Simulation summary

zinc-blende-phase Al0.75Sc0.25N alloyed with P on 2.08% of the anion sublattice, stress-free, one quasi-random Al36Sc12PN47 cell by HSE06 on r²SCAN+rVV10 geometries (remark: not checked against measurements) -> VBM relative to wurtzite, aligned at the anions -0.03 eV, CBM relative to wurtzite CBM (aligned at the anions) -0.66 eV
zinc blende AlN with Y on 8.33% of the cation sites, stress-free, one quasi-random Al44Y4N48 cell by HSE06 on r²SCAN+rVV10 geometries (remark: not checked against measurements) -> VBM relative to wurtzite, aligned at the anions -0.34 eV, CBM relative to wurtzite CBM (aligned at the anions) -0.68 eV
zb-AlN:Sr,Ge with Sr on 25% and Ge on 25% of cation sites, stress-free, one quasi-random Al24Sr12Ge12N48 cell by HSE06 on r²SCAN+rVV10 geometries (remark: not checked against measurements) -> VBM relative to wurtzite, aligned at the anions 0.19 eV, CBM relative to wurtzite CBM (aligned at the anions) -0.13 eV
zb-AlN:Mg,Zr with Mg on 12.5% and Zr on 12.5% of cation sites, stress-free, one quasi-random Al36Mg6Zr6N48 cell by HSE06 on r²SCAN+rVV10 geometries (remark: not checked against measurements) -> VBM relative to wurtzite, aligned at the anions -0.20 eV, CBM relative to wurtzite CBM (aligned at the anions) -0.18 eV
P-doped layered hexagonal AlN, held flat, with P on 4.17% of anion sites, stress-free, Al48P2N46 cell by HSE06 on r²SCAN+rVV10 geometries (remark: not checked against measurements) -> VBM relative to wurtzite, aligned at the anions 0.57 eV, CBM relative to wurtzite CBM (aligned at the anions) -0.04 eV
rock salt AlN with C on 4.17% of the anion sites and O on 4.17% of the anion sites, stress-free, Al48C2N44O2 cell by HSE06 on r²SCAN+rVV10 geometries (remark: not checked against measurements) -> VBM relative to wurtzite, aligned at the anions 0.44 eV, CBM relative to wurtzite CBM (aligned at the anions) 1.34 eV
zinc blende ZnO with Na on 16.7% of the cation sites and In on 16.7% of the cation sites, stress-free, one quasi-random Zn32Na8In8O48 cell by HSE06 on r²SCAN+rVV10 geometries (remark: not checked against measurements) -> VBM relative to wurtzite, aligned at the anions -0.30 eV, CBM relative to wurtzite CBM (aligned at the anions) 0.01 eV
zb-ZnO:Na,Ga with Na on 16.7% and Ga on 16.7% of cation sites, stress-free, one quasi-random Zn32Na8Ga8O48 cell by HSE06 on r²SCAN+rVV10 geometries (remark: not checked against measurements) -> VBM relative to wurtzite, aligned at the anions -0.43 eV, CBM relative to wurtzite CBM (aligned at the anions) 0.01 eV
rock salt-type GaN:Li,Si (8.33% Li, 16.7% Si, relative to all cations), stress-free, one quasi-random Ga36Si8Li4N48 cell by HSE06 on r²SCAN+rVV10 geometries (remark: not checked against measurements) -> VBM relative to wurtzite, aligned at the anions -0.83 eV, CBM relative to wurtzite CBM (aligned at the anions) -0.85 eV
rock salt ZnO with S on 8.33% of the anion sites, stress-free, Zn48O44S4 cell by HSE06 on r²SCAN+rVV10 geometries (remark: not checked against measurements) -> VBM relative to wurtzite, aligned at the anions 0.44 eV, CBM relative to wurtzite CBM (aligned at the anions) 0.19 eV
zinc blende Al0.75Sc0.25N with Ca on 4.17% of the cation sites and O on 4.17% of the anion sites, stress-free, one quasi-random Al34Sc12Ca2N46O2 cell by HSE06 on r²SCAN+rVV10 geometries (remark: not checked against measurements) -> VBM relative to wurtzite, aligned at the anions -0.10 eV, CBM relative to wurtzite CBM (aligned at the anions) -0.83 eV
B3-type AlN with Fe at 16.7% cation-site occupancy, stress-free, one quasi-random Al40Fe8N48 cell by HSE06 on r²SCAN+rVV10 geometries (remark: not checked against measurements; an electronic state is unsure) -> VBM relative to wurtzite, aligned at the anions 0.04 eV, CBM relative to wurtzite CBM (aligned at the anions) -0.46 eV
(Na, Al) co-doped layered hexagonal ZnO with 8.33% Na and 8.33% Al on the cation sites, layers held flat, stress-free, one quasi-random Zn40Na4Al4O48 cell by HSE06 on r²SCAN+rVV10 geometries (remark: not checked against measurements) -> VBM relative to wurtzite, aligned at the anions -0.09 eV, CBM relative to wurtzite CBM (aligned at the anions) 0.08 eV
(B, Lu) co-doped layered hexagonal AlN with 4.17% B and 4.17% Lu on the cation sites, layers held flat, stress-free, one quasi-random Al44B2Lu2N48 cell by HSE06 on r²SCAN+rVV10 geometries (remark: not checked against measurements) -> VBM relative to wurtzite, aligned at the anions 1.38 eV, CBM relative to wurtzite CBM (aligned at the anions) 0.01 eV
zinc-blende-phase Al0.67Sc0.33N alloyed with As on 2.08% of the anion sublattice, stress-free, one quasi-random Al32Sc16N47As cell by HSE06 on r²SCAN+rVV10 geometries (remark: not checked against measurements) -> VBM relative to wurtzite, aligned at the anions -0.03 eV, CBM relative to wurtzite CBM (aligned at the anions) -0.65 eV
zb-AlN:B,La with B on 8.33% and La on 8.33% of cation sites, stress-free, one quasi-random Al40B4La4N48 cell by HSE06 on r²SCAN+rVV10 geometries (remark: not checked against measurements) -> VBM relative to wurtzite, aligned at the anions -0.44 eV, CBM relative to wurtzite CBM (aligned at the anions) -0.62 eV